DFT results

Q: What does r²SCAN give for an In atom (bonded to 5 O and 1 H; to 6 O without the defect; 2.08 Å from the defect) at an O vacancy holding one H (charge +1; as H on metal; the missing O was bonded to 2 In and 2 Zn; nearest metals Zn at 2.0 Å, In at 2.1 Å, Zn at 2.1 Å, In at 2.5 Å and Zn at 2.9 Å) in amorphous In-Zn oxide (In:Zn = 1:2) (remark: such values missed their lab check, which had only other elements; a learned potential made the glass)?
A: The indium-115 quadrupolar coupling C_Q is 146 MHz and the quadrupolar asymmetry parameter η_Q is 0.48.

Q: What does GGA-PBEsol give for the band of the Al-N stretch of NH2 bonded to Al (the higher in wavenumber of 2 such; one mode per cell) at the reacting site before the step N-H* + HfCl4 → N-HfCl3* + HCl on (10-10) surface of AlN with one NH2 group bonded to each outermost aluminum and one hydrogen atom to each outermost nitrogen (slab model with a cell area of 0.9 nm²)?
A: The mean length of the bonds involved in the stretch is 1.843 Å.

Q: What does r²SCAN give for interstitial P in WSi2 [I4/mmm] (most stable site, P next to 4 Si and 3 W, host Si displaced off the lattice sites, P taken from P2 gas) (remark: not checked against measurements)?
A: The solution energy E_sol excluding zero-point energy is 5.66 eV and the solution energy E_sol including zero-point energy is 5.72 eV.

Q: What does harmonic transition-state theory on rev-vdW-DF2 give for the reaction Ru(EtCp)2* + O* → Ru(EtCp)* + cyclo[C(CH2CH3)(O)CHCHCHCH]* on Ru(10-15) precovered with 5.9 O per nm² (periodic surface cell of 1.69 square nanometres) (remark: this method missed its lab check on clean surfaces' barriers; the layer rearranges into a higher form than its reference, and a lower one may exist; an adsorbate's ring lies on the surface, and has nearly left its metal; an adsorbed state may be short-lived; the search may have missed a lower arrangement of the layer; only an estimate, as no saddle converged; may be too fast, as any rise to the separated fragments isn't counted)?
A: The log10 of the forward rate coefficient in s⁻¹ per surface site at 200 °C, for unit coverages of the reactants is -9.7, the log10 of the forward rate coefficient in s⁻¹ per surface site at 300 °C, for unit coverages of the reactants is -5.5 and the log10 of the forward rate coefficient in s⁻¹ per surface site at 400 °C, for unit coverages of the reactants is -2.6.

Task: estimate the r²SCAN result for boron substituting for magnesium (B_Mg) in MgZnO2 [Pmc2_1] (alloy with ordered site occupancies).
Answer: QTAIM charge of the B atom with the defect in the +1 charge state 2.41 e

Q: What does optB88-vdW//rev-vdW-DF2 give for the fragmentation Ta(NH2)Br5(a) → TaBr5(a) + NH2(a) on (10-11)-oriented ε-TaN with nitrogen termination (remark: the same calculation in rev-vdW-DF2 missed its lab check; the path may rise further; only an estimate, as no saddle converged; a reactant or product has no intact minimum; further bonds break past the saddle)?
A: The activation energy from the adsorbed reactant is 0.42 eV.

Task: estimate the LAK on r2SCAN geometries result for an O atom (bonded to 2 Ga and 1 Zn at 1.82 to 2.08 Å) in amorphous oxide with a metal composition of In:Ga:Zn = 1:4:1 (quenched structure 7, no defects) (remark: such values missed their lab check; a learned potential made the glass).
Answer: ¹⁷O quadrupolar coupling constant C_Q 4.40 MHz

Q: What does r²SCAN give for the 12 O atoms (those within 4 Å of the defect) at an O vacancy (charge +2; the missing O was bonded to 2 Ga and 1 Zn; nearest metals Zn at 2.2 Å, Ga at 2.4 Å, Ga at 2.9 Å, Zn at 3.3 Å and Ga at 3.3 Å) in amorphous Ga-Zn oxide (Ga:Zn = 5:1) (remark: not checked against measurements; a learned potential made the glass; includes a lasting rearrangement of the glass; without the cell's charged background, about 0.2 eV higher per unit of positive charge)?
A: The site-averaged initial-state O 1s CLBE shift relative to the same sites without the defect is 0.19 eV.